Calculations on BiCsO3 (space group Pm-3m, no. 221) (uniaxially strained by -0.8% along [001]) with revPBE+D3(BJ) (remark: doubtful) yield an average DOS within approximately ±0.2 eV of the Fermi level of 0.564 states/eV per atom.

With DFT (PBEsol), we obtain for TaNbTi2Si4 (space group Pmmm, no. 47) ((010) in-plane biaxial strain of +1.6%) an average DOS within approximately ±0.2 eV of the Fermi level of 0.556 states/eV per atom.